{"formula": "RbZnP", "sg": "#187", "xc": "GGA-PBEsol", "remark": "without LO-TO splitting", "highest-frequency Γ mode without LO–TO splitting [cm⁻¹]": 319}
{"formula": "RbCaSbI6", "sg": "#149", "xc": "HSE", "remark": "without LO-TO splitting", "highest-frequency Γ mode without LO–TO splitting [cm⁻¹]": 184}
{"formula": "In5GaN6", "sg": "#21", "xc": "PET-MAD-S 1.6 (machine-learned potential)", "remark": "without LO-TO splitting", "highest-frequency Γ mode without LO–TO splitting [cm⁻¹]": 619}
{"formula": "MgZn7O8", "sg": "#156", "case": "-1.5% (0001) biaxial strain", "xc": "GGA-PBEsol", "remark": "without LO-TO splitting", "highest-frequency Γ mode without LO–TO splitting [cm⁻¹]": 558}
{"formula": "BaBiBS4", "sg": "#12", "xc": "GGA-PBEsol", "remark": "without LO-TO splitting", "highest-frequency Γ mode without LO–TO splitting [cm⁻¹]": 894}
{"formula": "ScAlN2", "sg": "#115", "case": "under an applied pressure of 4 GPa", "xc": "r²SCAN", "remark": "without LO-TO splitting", "highest-frequency Γ mode without LO–TO splitting [cm⁻¹]": 686}
{"formula": "Cd3Ge3S2Se2Te2", "sg": "Cm", "xc": "GGA-PBEsol", "remark": "doubtful: differences from other cells or methods may come from unequal k-meshes, smearings or other settings; without LO-TO splitting", "highest-frequency Γ mode without LO–TO splitting [cm⁻¹]": 228}
{"formula": "RhPtGe", "sg": "#216", "xc": "optB86b-vdW", "remark": "without LO-TO splitting", "highest-frequency Γ mode without LO–TO splitting [cm⁻¹]": 242}